## Ca2Hf3S8 [C2/m]
r2SCAN results
number of electrons in occupied 5d states per Hf atom: 2.6
number of electrons in occupied 3p states per S atom: 4.9
occupied S 3p band center relative to the valence band maximum: -2.04 eV

## Mg5Pt2 [Ibam]
r2SCAN results
shortest Mg–Pt bond length: 2.68 Å

## ScHfGe4 [Amm2]
r2SCAN results
number of electrons in occupied 4p states per Ge atom: 2.8
normalized first moment of the occupied Ge 4p projected density of states about EF: -3.44 eV

## Pu2C2I [C2/c]
r2SCAN results
main component Vzz of the EFG tensor at C: -3.45 ×10²¹ V/m²
C-site field-gradient asymmetry parameter: 0.34
main component Vzz of the EFG tensor at I: 13.2 ×10²¹ V/m²
I-site field-gradient asymmetry parameter: 0.62
I quadrupolar coupling magnitude: 219 MHz
highest I NQR frequency: 61.8 MHz

## GaTeSe2 [Pm]
HSE06 results
theoretical bandgap: 1.30 eV

## CdSO4 [Cmcm]
r2SCAN shifted to the HSE06 gap results
refractive index n (λ → ∞): 1.66
high-frequency relative permittivity: 2.77
refractive index at 589 nm: 1.68
double refraction at long wavelengths: 0.029
birefringence at a wavelength of 589 nm: 0.029
Abbe number Vd: 69

## La8RhIn3 [P63mc]
r2SCAN results
main component Vzz of the EFG tensor at Rh: -0.43 ×10²¹ V/m²
Rh-site field-gradient asymmetry parameter: 0.00
main component Vzz of the EFG tensor at In: -3.08 ×10²¹ V/m²
In-site field-gradient asymmetry parameter: 0.37
In quadrupolar coupling magnitude: 57.6 MHz
highest In NQR frequency: 9.49 MHz

## Sr2AgAuSb2 [P-6m2]
r2SCAN+rVV10 results
cell volume per atom: 27.9 Å3/atom